Relaxed structures from a DFT study of Ir on Pt's site at the 1/2⟨110⟩ 60° dislocation in Pt (Fm-3m)

They can include metastable forms and reference structures, such as a clean host or a free molecule. Learned potentials proposed many of the starting structures, and made any amorphous part.

The defect in the dipole's cell (IrPt629), relaxed in PBEsol with the first 426 atoms held:
630
Lattice="42.2779 0 -0.6929 1.1936 27.1104 0.6847 0 0 8.3149" pbc="T T T"
Pt 24.826 0.915 -0.37
Pt 19.886 1.14 -0.294
Pt 26.504 3.087 -0.287
Pt 14.929 1.365 -0.198
Pt 28.166 5.28 -0.194
Pt 23.306 5.441 -0.23
Pt 25.012 7.633 -0.173
Pt 39.349 7.726 -0.17
Pt 31.406 2.979 -0.138
Pt 41.211 3.319 -0.053
Pt 33.006 5.25 -0.098
Pt 37.839 5.403 -0.083
Pt 29.799 7.508 -0.136
Pt 34.577 7.553 -0.115
Pt 26.667 9.852 -0.117
Pt 36.293 3.096 -0.031
Pt 23.578 12.271 -0.046
Pt 20.491 14.74 0.061
Pt 22.11 16.962 0.119
Pt 6.497 8.136 0.16
Pt 23.827 19.183 0.162
Pt 19.104 19.406 0.208
Pt 20.867 21.591 0.25
Pt 3.283 10.302 0.276
Pt 22.611 23.738 0.27
Pt 24.325 25.874 0.278
Pt 1.832 7.935 0.397
Pt 19.376 26.111 0.375
Pt 3.902 3.552 0.641
Pt 0.425 5.613 0.55
Pt 2.385 1.282 0.67
Pt 5.384 5.79 0.67
Pt 7.409 1.505 0.841
Pt 27.291 0.828 1.023
Pt 22.359 1.022 1.047
Pt 17.409 1.259 1.143
Pt 24.053 3.176 1.091
Pt 12.444 1.446 1.191
Pt 28.954 3.017 1.151
Pt 19.124 3.394 1.151
Pt 9.064 3.68 1.159
Pt 30.59 5.237 1.244
Pt 25.738 5.352 1.16
Pt 20.866 5.542 1.173
Pt 15.929 5.752 1.247
Pt 27.405 7.556 1.227
Pt 22.625 7.728 1.214
Pt 41.734 7.829 1.162
Pt 33.849 3.011 1.324
Pt 14.135 3.605 1.255
Pt 35.419 5.313 1.308
Pt 40.266 5.507 1.277
Pt 10.762 5.854 1.346
Pt 32.19 7.507 1.269
Pt 36.963 7.631 1.253
Pt 17.899 7.949 1.26
Pt 13.284 8.148 1.343
Pt 24.306 9.941 1.27
Pt 19.616 10.17 1.302
Pt 25.925 12.167 1.324
Pt 42.171 1.156 1.377
Pt 38.747 3.204 1.353
Pt 8.763 8.133 1.436
Pt 14.958 10.408 1.369
Pt 21.236 12.392 1.36
Pt 16.558 12.638 1.411
Pt 22.828 14.614 1.423
Pt 2.049 26.11 1.411
Pt 7.009 26.345 1.436
Pt 10.299 10.499 1.458
Pt 11.866 12.784 1.473
Pt 18.149 14.861 1.467
Pt 13.451 15.044 1.499
Pt 8.742 15.061 1.545
Pt 19.773 17.083 1.526
Pt 15.062 17.283 1.539
Pt 10.327 17.362 1.539
Pt 7.154 19.589 1.536
Pt 3.893 21.74 1.505
Pt 8.726 21.892 1.52
Pt 5.439 24.047 1.453
Pt 5.625 10.413 1.583
Pt 7.17 12.741 1.56
Pt 4.032 14.919 1.631
Pt 5.595 17.263 1.58
Pt 21.477 19.298 1.577
Pt 16.719 19.502 1.596
Pt 11.931 19.631 1.558
Pt 23.322 21.483 1.603
Pt 13.566 21.857 1.617
Pt 25.098 23.625 1.606
Pt 10.327 24.161 1.561
Pt 4.186 8.041 1.68
Pt 0.937 10.184 1.742
Pt 2.468 12.557 1.679
Pt 18.426 21.693 1.653
Pt 20.14 23.853 1.695
Pt 15.229 24.049 1.711
Pt 21.849 25.993 1.715
Pt 11.971 26.372 1.709
Pt 16.908 26.219 1.792
Pt 2.878 5.714 1.933
Pt 1.406 3.435 2.005
Pt 4.893 1.414 2.082
Pt 6.46 3.672 2.175
Pt 24.826 0.915 2.402
Pt 19.886 1.14 2.478
Pt 9.943 1.492 2.474
Pt 26.504 3.087 2.484
Pt 21.594 3.28 2.498
Pt 23.306 5.441 2.541
Pt 14.929 1.365 2.573
Pt 31.406 2.979 2.634
Pt 16.637 3.508 2.587
Pt 28.166 5.28 2.577
Pt 18.411 5.65 2.59
Pt 8.079 5.824 2.644
Pt 29.799 7.508 2.636
Pt 25.012 7.633 2.599
Pt 39.349 7.726 2.602
Pt 20.252 7.835 2.617
Pt 36.293 3.096 2.741
Pt 41.211 3.319 2.719
Pt 11.615 3.668 2.662
Pt 33.006 5.25 2.674
Pt 37.839 5.403 2.688
Pt 13.394 5.828 2.683
Pt 34.577 7.553 2.657
Pt 15.576 8.061 2.684
Pt 26.667 9.852 2.654
Pt 21.955 10.049 2.667
Pt 17.285 10.295 2.717
Pt 23.578 12.271 2.726
Pt 11.017 8.177 2.773
Pt 12.629 10.482 2.798
Pt 18.898 12.518 2.77
Pt 14.214 12.732 2.826
Pt 20.491 14.74 2.833
Pt 2.986 23.939 2.84
Pt 4.534 26.236 2.789
Pt 6.497 8.136 2.932
Pt 7.97 10.47 2.898
Pt 9.519 12.784 2.899
Pt 15.803 14.967 2.87
Pt 11.096 15.078 2.904
Pt 22.11 16.962 2.891
Pt 17.423 17.193 2.923
Pt 7.96 17.331 2.938
Pt 12.695 17.344 2.923
Pt 23.827 19.183 2.934
Pt 4.767 19.512 2.939
Pt 9.541 19.634 2.925
Pt 6.312 21.83 2.886
Pt 11.142 21.902 2.95
Pt 7.883 24.131 2.87
Pt 9.486 26.403 2.935
Pt 3.283 10.302 3.048
Pt 4.817 12.664 3.001
Pt 6.387 15.004 2.968
Pt 19.104 19.406 2.98
Pt 14.325 19.58 2.967
Pt 20.867 21.591 3.021
Pt 15.994 21.783 3.035
Pt 22.611 23.738 3.042
Pt 12.779 24.121 3.044
Pt 24.325 25.874 3.05
Pt 17.681 23.958 3.103
Pt 19.376 26.111 3.147
Pt 1.832 7.935 3.169
Pt 14.443 26.308 3.173
Pt 0.425 5.613 3.322
Pt 2.385 1.282 3.441
Pt 3.902 3.552 3.412
Pt 5.385 5.79 3.442
Pt 7.409 1.505 3.613
Pt 27.291 0.828 3.794
Pt 22.359 1.022 3.818
Pt 17.409 1.259 3.915
Pt 28.954 3.017 3.923
Pt 24.053 3.176 3.863
Pt 19.124 3.394 3.923
Pt 9.064 3.68 3.931
Pt 25.738 5.352 3.931
Pt 20.866 5.543 3.944
Pt 41.734 7.829 3.933
Pt 12.444 1.446 3.963
Pt 14.135 3.605 4.027
Pt 30.59 5.237 4.016
Pt 40.266 5.507 4.048
Pt 15.929 5.752 4.018
Pt 32.19 7.507 4.04
Pt 27.405 7.556 3.998
Pt 36.963 7.631 4.025
Pt 22.625 7.728 3.986
Pt 17.9 7.949 4.032
Pt 24.306 9.941 4.042
Pt 42.171 1.156 4.149
Pt 33.849 3.011 4.096
Pt 38.747 3.204 4.125
Pt 35.419 5.313 4.079
Pt 10.763 5.854 4.118
Pt 13.284 8.148 4.114
Pt 19.616 10.17 4.074
Pt 14.958 10.408 4.14
Pt 25.925 12.167 4.095
Pt 21.236 12.392 4.132
Pt 8.763 8.133 4.208
Pt 10.299 10.499 4.23
Pt 16.558 12.638 4.183
Pt 11.866 12.784 4.245
Pt 22.828 14.614 4.195
Pt 18.149 14.861 4.239
Pt 5.439 24.047 4.225
Pt 2.049 26.11 4.182
Pt 7.009 26.345 4.208
Pt 7.17 12.741 4.331
Pt 13.451 15.044 4.271
Pt 8.742 15.061 4.316
Pt 19.773 17.083 4.298
Pt 15.062 17.283 4.311
Pt 10.327 17.362 4.311
Pt 21.477 19.298 4.349
Pt 7.153 19.589 4.308
Pt 11.931 19.631 4.33
Pt 3.893 21.74 4.277
Pt 8.726 21.892 4.292
Pt 10.327 24.161 4.332
Pt 5.625 10.413 4.355
Pt 2.468 12.557 4.45
Pt 4.032 14.919 4.403
Pt 5.595 17.263 4.352
Pt 16.719 19.502 4.367
Pt 23.322 21.483 4.375
Pt 18.426 21.693 4.425
Pt 13.566 21.857 4.389
Pt 25.097 23.625 4.377
Pt 4.186 8.041 4.452
Pt 0.937 10.184 4.514
Pt 20.14 23.853 4.467
Pt 15.229 24.049 4.482
Pt 21.849 25.992 4.487
Pt 11.971 26.372 4.48
Pt 16.908 26.219 4.564
Pt 2.878 5.714 4.705
Pt 1.406 3.435 4.777
Pt 4.894 1.414 4.854
Pt 6.46 3.672 4.947
Pt 24.826 0.915 5.174
Pt 19.886 1.14 5.25
Pt 9.943 1.492 5.246
Pt 14.929 1.365 5.345
Pt 26.504 3.087 5.256
Pt 21.594 3.28 5.27
Pt 28.166 5.28 5.349
Pt 23.306 5.441 5.313
Pt 31.406 2.979 5.406
Pt 16.638 3.508 5.359
Pt 11.615 3.668 5.433
Pt 33.006 5.25 5.445
Pt 18.412 5.65 5.362
Pt 8.079 5.824 5.416
Pt 29.799 7.508 5.408
Pt 25.012 7.633 5.37
Pt 34.577 7.553 5.428
Pt 39.349 7.726 5.373
Pt 20.252 7.835 5.389
Pt 26.667 9.852 5.426
Pt 21.955 10.049 5.439
Pt 36.293 3.096 5.513
Pt 41.211 3.319 5.491
Pt 37.839 5.403 5.46
Pt 13.394 5.828 5.455
Pt 15.576 8.061 5.456
Pt 11.017 8.177 5.545
Pt 17.285 10.295 5.489
Pt 23.578 12.271 5.498
Pt 18.898 12.518 5.542
Pt 12.629 10.482 5.569
Pt 14.214 12.732 5.597
Pt 20.491 14.74 5.604
Pt 15.803 14.967 5.641
Pt 2.986 23.939 5.612
Pt 7.883 24.131 5.642
Pt 4.534 26.236 5.56
Pt 6.497 8.136 5.703
Pt 7.97 10.47 5.67
Pt 9.519 12.784 5.67
Pt 6.387 15.004 5.739
Pt 11.096 15.078 5.675
Pt 22.11 16.962 5.663
Pt 17.423 17.193 5.695
Pt 7.96 17.331 5.71
Pt 12.695 17.344 5.695
Pt 23.827 19.183 5.705
Pt 4.767 19.512 5.711
Pt 9.541 19.634 5.697
Pt 14.325 19.58 5.739
Pt 6.312 21.83 5.658
Pt 11.142 21.902 5.722
Pt 9.486 26.403 5.706
Pt 3.283 10.302 5.819
Pt 4.817 12.664 5.772
Pt 19.104 19.406 5.751
Pt 20.867 21.591 5.793
Pt 15.994 21.783 5.807
Pt 22.61 23.738 5.813
Pt 12.779 24.121 5.815
Pt 24.325 25.874 5.822
Pt 1.832 7.935 5.94
Pt 17.68 23.958 5.875
Pt 19.376 26.111 5.919
Pt 14.443 26.308 5.944
Pt 0.425 5.613 6.093
Pt 2.385 1.282 6.213
Pt 3.902 3.552 6.184
Pt 5.385 5.79 6.213
Pt 7.409 1.505 6.384
Pt 27.291 0.828 6.566
Pt 22.359 1.022 6.59
Pt 24.053 3.176 6.634
Pt 17.409 1.259 6.687
Pt 12.444 1.446 6.735
Pt 28.954 3.017 6.695
Pt 19.124 3.394 6.695
Pt 9.064 3.68 6.702
Pt 25.738 5.352 6.703
Pt 20.866 5.543 6.716
Pt 41.734 7.829 6.705
Pt 14.135 3.605 6.798
Pt 30.59 5.237 6.788
Pt 40.266 5.507 6.82
Pt 15.929 5.752 6.79
Pt 32.19 7.507 6.812
Pt 27.405 7.556 6.77
Pt 36.963 7.631 6.797
Pt 22.625 7.728 6.758
Pt 17.9 7.949 6.803
Pt 24.306 9.941 6.814
Pt 19.616 10.17 6.846
Pt 42.171 1.156 6.921
Pt 33.849 3.011 6.867
Pt 38.747 3.204 6.897
Pt 35.419 5.313 6.851
Pt 10.762 5.854 6.889
Pt 13.284 8.148 6.886
Pt 14.958 10.408 6.912
Pt 25.925 12.167 6.867
Pt 21.236 12.392 6.904
Pt 8.763 8.133 6.98
Pt 10.299 10.499 7.002
Pt 16.558 12.638 6.954
Pt 11.866 12.784 7.017
Pt 22.828 14.614 6.966
Pt 18.149 14.861 7.011
Pt 13.451 15.044 7.042
Pt 3.893 21.74 7.048
Pt 5.439 24.047 6.996
Pt 2.049 26.11 6.954
Pt 7.009 26.345 6.979
Pt 5.625 10.413 7.126
Pt 7.17 12.741 7.103
Pt 8.742 15.061 7.088
Pt 19.773 17.083 7.07
Pt 5.595 17.263 7.123
Pt 15.062 17.283 7.083
Pt 10.327 17.362 7.083
Pt 21.477 19.298 7.12
Pt 16.719 19.502 7.139
Pt 7.153 19.589 7.08
Pt 11.931 19.631 7.101
Pt 23.322 21.483 7.147
Pt 8.726 21.892 7.063
Pt 25.097 23.625 7.149
Pt 10.327 24.161 7.104
Pt 4.186 8.041 7.224
Pt 2.468 12.557 7.222
Pt 4.032 14.919 7.174
Pt 18.426 21.693 7.196
Pt 13.566 21.857 7.16
Pt 20.14 23.853 7.239
Pt 0.937 10.184 7.286
Pt 15.229 24.049 7.254
Pt 21.849 25.992 7.259
Pt 16.908 26.219 7.336
Pt 11.971 26.372 7.252
Pt 1.406 3.435 7.549
Pt 2.878 5.714 7.477
Pt 4.893 1.414 7.625
Pt 6.46 3.672 7.718
Pt 9.943 1.492 8.018
Pt 21.594 3.28 8.042
Pt 16.637 3.508 8.131
Pt 18.411 5.65 8.134
Pt 11.615 3.668 8.205
Pt 8.079 5.824 8.187
Pt 13.393 5.828 8.227
Pt 20.252 7.835 8.16
Pt 15.576 8.061 8.227
Pt 21.955 10.049 8.211
Pt 11.017 8.177 8.317
Pt 17.285 10.295 8.261
Pt 12.629 10.482 8.341
Pt 18.898 12.518 8.314
Pt 4.533 26.236 8.332
Pt 7.97 10.47 8.442
Pt 14.214 12.732 8.369
Pt 9.519 12.784 8.442
Pt 15.803 14.967 8.413
Pt 11.096 15.078 8.447
Pt 6.312 21.83 8.429
Pt 2.986 23.939 8.384
Pt 7.883 24.131 8.414
Pt 4.817 12.664 8.544
Pt 6.387 15.004 8.511
Pt 17.423 17.193 8.467
Pt 7.96 17.331 8.482
Pt 12.695 17.344 8.467
Pt 4.767 19.512 8.483
Pt 9.541 19.634 8.468
Pt 14.325 19.58 8.511
Pt 11.142 21.902 8.493
Pt 9.485 26.403 8.478
Pt 15.994 21.783 8.578
Pt 17.68 23.958 8.647
Pt 12.779 24.121 8.587
Pt 14.443 26.308 8.716
Pt 29.762 0.766 -0.287
Pt 40.859 10.074 -0.265
Pt 42.398 12.442 -0.336
Pt 39.26 14.589 -0.264
Pt 36.135 9.882 -0.161
Pt 37.696 12.231 -0.213
Pt 31.404 9.778 -0.119
Pt 28.277 12.092 -0.079
Pt 32.987 12.082 -0.127
Pt 29.861 14.352 -0.056
Pt 34.557 14.407 -0.146
Pt 34.723 0.797 -0.012
Pt 39.685 1.034 0.012
Pt 25.168 14.496 0.009
Pt 31.426 16.637 -0.045
Pt 26.768 16.727 0.049
Pt 28.444 18.988 0.071
Pt 30.997 21.281 0.06
Pt 25.809 21.383 0.173
Pt 27.603 23.53 0.162
Pt 29.292 25.689 0.227
Pt 32.679 23.454 0.252
Pt 34.324 25.636 0.581
Pt 36.356 21.364 0.766
Pt 37.836 23.595 0.788
Pt 42.801 23.824 0.782
Pt 39.35 25.864 0.754
Pt 41.309 21.53 0.876
Pt 39.891 19.211 1.022
Pt 40.048 12.332 1.113
Pt 41.607 14.703 1.059
Pt 38.442 16.852 1.136
Pt 38.498 9.972 1.18
Pt 35.343 12.144 1.221
Pt 36.907 14.499 1.18
Pt 35.234 19.017 1.229
Pt 32.247 0.737 1.26
Pt 29.035 9.793 1.27
Pt 33.77 9.811 1.253
Pt 30.632 12.06 1.287
Pt 32.208 14.354 1.289
Pt 33.756 16.67 1.286
Pt 37.2 0.908 1.406
Pt 27.513 14.403 1.364
Pt 29.096 16.655 1.389
Pt 30.717 18.959 1.402
Pt 24.44 16.838 1.474
Pt 26.15 19.073 1.504
Pt 28.35 21.309 1.502
Pt 33.659 21.318 1.544
Pt 30.126 23.467 1.521
Pt 2.381 19.418 1.589
Pt 26.806 25.769 1.618
Pt 0.868 17.07 1.683
Pt 31.79 25.648 1.716
Pt 35.273 23.475 2.024
Pt 36.841 25.731 2.116
Pt 41.84 25.988 2.124
Pt 40.329 23.709 2.192
Pt 42.276 19.314 2.338
Pt 38.856 21.431 2.268
Pt 42.398 12.442 2.435
Pt 40.789 16.963 2.445
Pt 29.762 0.767 2.486
Pt 40.859 10.075 2.507
Pt 39.256 14.592 2.507
Pt 37.534 19.109 2.509
Pt 36.135 9.883 2.61
Pt 32.988 12.08 2.645
Pt 37.696 12.231 2.557
Pt 34.558 14.404 2.626
Pt 36.098 16.741 2.6
Pt 31.404 9.778 2.653
Pt 28.278 12.092 2.693
Pt 29.86 14.353 2.716
Pt 31.426 16.639 2.725
Pt 32.971 19.005 2.735
Pt 34.723 0.797 2.76
Pt 39.684 1.033 2.784
Pt 25.168 14.496 2.781
Pt 26.768 16.727 2.821
Pt 28.44 18.988 2.841
Pt 30.978 21.279 2.832
Pt 25.806 21.382 2.944
Pt 1.466 21.636 2.917
Pt 27.602 23.53 2.932
Pt 3.23 17.174 3.01
Pt 32.668 23.463 3.028
Pt 29.292 25.689 2.999
Pt 1.678 14.814 3.075
Pt 34.324 25.638 3.355
Pt 36.347 21.356 3.531
Pt 39.348 25.862 3.526
Pt 41.305 21.528 3.646
Pt 37.832 23.592 3.559
Pt 42.799 23.823 3.554
Pt 41.606 14.703 3.829
Pt 39.889 19.21 3.795
Pt 40.048 12.331 3.883
Pt 38.441 16.848 3.909
Pt 32.247 0.737 4.032
Pt 29.035 9.793 4.042
Pt 33.771 9.812 4.025
Pt 38.498 9.971 3.953
Pt 35.343 12.143 3.992
Pt 36.907 14.493 3.959
Pt 35.223 19.014 4.036
Pt 30.632 12.06 4.059
Pt 27.513 14.403 4.136
Pt 32.208 14.354 4.06
Pt 33.753 16.67 4.052
Pt 37.199 0.907 4.178
Pt 29.097 16.655 4.161
Pt 24.441 16.838 4.246
Pt 30.715 18.957 4.176
Pt 26.15 19.073 4.278
Pt 28.342 21.308 4.273
Pt 33.647 21.321 4.308
Pt 30.121 23.467 4.294
Pt 2.381 19.417 4.363
Pt 26.806 25.769 4.389
Pt 0.867 17.07 4.454
Pt 31.79 25.645 4.49
Pt 35.276 23.467 4.796
Pt 36.841 25.727 4.888
Pt 41.838 25.986 4.896
Pt 38.849 21.426 5.039
Pt 40.32 23.705 4.964
Pt 42.271 19.314 5.108
Pt 42.398 12.442 5.207
Pt 40.79 16.96 5.216
Pt 29.762 0.765 5.257
Pt 40.859 10.074 5.278
Pt 37.696 12.229 5.328
Pt 39.259 14.588 5.278
Pt 37.526 19.1 5.29
Pt 31.404 9.778 5.425
Pt 36.135 9.881 5.382
Pt 32.987 12.081 5.417
Pt 34.556 14.404 5.398
Pt 36.095 16.742 5.376
Pt 34.723 0.796 5.531
Pt 28.277 12.092 5.465
Pt 29.861 14.352 5.488
Pt 31.426 16.639 5.496
Pt 32.976 19.011 5.52
Pt 39.685 1.034 5.555
Pt 25.169 14.496 5.552
Pt 26.768 16.728 5.592
Pt 28.445 18.988 5.612
Pt 30.972 21.28 5.604
Pt 25.806 21.383 5.716
Pt 1.464 21.636 5.689
Pt 27.602 23.529 5.705
Pt 1.678 14.814 5.847
Pt 3.229 17.173 5.781
Pt 32.675 23.448 5.806
Pt 29.291 25.689 5.771
Pt 34.323 25.633 6.125
Pt 36.335 21.314 6.31
Pt 37.822 23.58 6.333
Pt 42.798 23.824 6.325
Pt 39.347 25.862 6.297
Pt 41.306 21.53 6.417
Pt 41.607 14.702 6.602
Pt 39.894 19.208 6.565
Pt 38.498 9.972 6.724
Pt 40.048 12.33 6.656
Pt 36.909 14.486 6.729
Pt 38.447 16.841 6.681
Pt 32.247 0.736 6.803
Pt 29.034 9.792 6.813
Pt 33.77 9.812 6.796
Pt 30.631 12.059 6.83
Pt 35.342 12.142 6.764
Pt 32.21 14.36 6.832
Pt 33.757 16.681 6.823
Ir 35.232 18.97 6.791
Pt 37.199 0.908 6.949
Pt 27.513 14.403 6.908
Pt 29.096 16.654 6.932
Pt 30.71 18.96 6.95
Pt 24.441 16.838 7.017
Pt 26.152 19.073 7.048
Pt 28.347 21.307 7.046
Pt 2.379 19.418 7.133
Pt 33.695 21.289 7.084
Pt 30.123 23.466 7.067
Pt 0.868 17.071 7.226
Pt 26.806 25.769 7.161
Pt 31.792 25.643 7.26
Pt 35.278 23.468 7.563
Pt 40.326 23.71 7.733
Pt 36.841 25.728 7.658
Pt 41.84 25.988 7.667
Pt 38.861 21.432 7.811
Pt 42.271 19.315 7.881
Pt 40.791 16.961 7.989
Pt 37.529 19.117 8.041
Pt 36.098 16.757 8.136
Pt 32.98 18.993 8.265
Pt 1.465 21.637 8.46
Pt 1.678 14.815 8.618
Pt 3.23 17.174 8.553
